First-principles data

Ca3In2O6 (I4/mmm) (at 6 GPa) was studied in DFT (r2SCAN), where its median optical excitation energy equals 8.143 eV. tetragonal Hg2Mg5S7 (No. 119) was studied in DFT (r2SCAN), where its effective mass of electrons equals 0.32 mₑ. Within DFT (r2SCAN), monoclinic HfZrTaNbSn2 (No. 5) is found to have a density of states within about 0.4 eV of the Fermi energy of 0.516 states/eV per atom. orthorhombic Co7LiCu4 (No. 25) was studied in DFT (PBEsol), where its calculated band gap equals 0.00 eV. tetragonal ScB4P5 (No. 82) was studied in DD-RSH-CAM, where its calculated band gap equals 1.71 eV. Ga2AlP3 (Cm) (+2% biaxial strain in the (010) plane) was studied in PBE0@PBE, where its calculated direct band gap equals 2.868 eV. Within DFT (PBEsol), monoclinic Nb2Ru7Co3 (No. 6) is found to have a density of states within about 0.4 eV of the Fermi energy of 0.988 states/eV per atom, a spin polarization around the Fermi energy of -1.11 % and a largest atomic spin magnetic moment of 0.743 μB. Within hybrid DFT (HSE06), Cs3TeO4F (I4/mcm) is found to have a calculated band gap of 5.07 eV. Within DFT (LDA), monoclinic Ni2GaSnAl (No. 11) (remark: doubtful: it includes the strain energy of another functional's geometry) is found to have an E_f of -0.38 eV atom⁻¹. Within PET-OMat-S (machine-learned potential), Ta2CoZn (P4/mmm) is found to have an elastic stiffness c44 of 99.05 GPa, a Poisson's ratio (Hill) of 0.350, an aggregate compressional wave velocity V_P of 4.216 km s⁻¹, a polycrystalline shear wave velocity of 2.025 km s⁻¹ and an elastic-constant Debye temperature T_D of 273.8 K. hexagonal TaCoPd6 (No. 187) (on the lattice of TaNbPd6) was studied in hybrid DFT (HSE06) (remark: doubtful: the run may have ended in a false, metastable or unconverged electronic or spin state), where its density of states within about 0.2 eV of the Fermi energy equals 0.423 states/eV per atom and its spin polarization around the Fermi energy equals -38.07 %. Within hybrid DFT (HSE06), KOsBr6 (R-3m) (at 1 GPa) is found to have a volume per atom of 34.5 Å^3/atom. hexagonal TiCoGe (No. 189) (at 10 GPa) was studied in optB88-vdW, where its density of states within about 0.2 eV of the Fermi energy equals 0.857 states/eV per atom and its largest atomic spin magnetic moment equals 0.000 μB. Sc2MnTeO8 (Cmmm) (spins alternating (001) planes) was studied in hybrid DFT (HSE06), where its largest atomic spin magnetic moment equals 3.012 μB and its median optical excitation energy equals 7.842 eV. Within DFT (r2SCAN), Cs3RhF6 (C2/m) (-2% uniaxial strain along [010]) is found to have a volume per atom of 21.2 Å^3/atom. hexagonal AgH (silver hydride) (No. 186) was studied in DFT (PBEsol), where its lowest zone-center optical phonon frequency (negative if imaginary) equals 56.52 cm^-1. Within DFT (r2SCAN), WPd7 (I4/mmm) (at 3 GPa) is found to have a volume change of -1.386 %. Within DFT (PBEsol), a 2D form of HfSn2S6 (+1.2% biaxial strain in its plane) is found to have an EA of 5.70 eV. triclinic C20H10N4S2 (No. 2) (at 2 GPa) was studied in B3LYP, where its calculated direct band gap equals 1.733 eV. hexagonal Ge3SiC4 (No. 187) (+1% uniaxial strain along [11-20]) was studied in GFN1-xTB (tight binding) (remark: doubtful: it relaxed to a cell whose proportions differ from the given one's by over 8%), where its hole effective mass (harmonic mean over directions) equals 2.409 mₑ, its strain energy E_s equals 1.695 meV per atom and its uniaxial stress (tension positive) equals 2.938 GPa. Ba4Co (Pm-3m) was studied in PBEsol+DMFT, where its maximum long-time d-shell magnetic moment in the paramagnetic phase equals 0.658 μB, its highest instantaneous on-site magnetic moment of the d electrons equals 1.261 μB and its quasi-particle mass in units of the bare band mass equals 1.518. Within r2SCAN+D3(BJ), 2H-niobium disulfide (+1.5% biaxial strain in the (0001) plane) is found to have a relative change in the (0001) interplanar spacing of -0.714 %. Within DFT (PBEsol), rhombohedral CaCdPH (No. 166) is found to have an elastic stiffness c13 of 29.14 GPa, an elastic stiffness c33 of 81.33 GPa, an elastic stiffness c44 of 40.29 GPa, a Poisson's ratio (Hill) of 0.221, an aggregate compressional wave velocity V_P of 5.070 km s⁻¹ and a polycrystalline shear wave velocity of 3.034 km s⁻¹. Within SCAN0, trigonal BeMn2Se2Te (No. 156) (remark: not the ground state) is found to have a net magnetization of 1.67 Bohr magnetons per atom.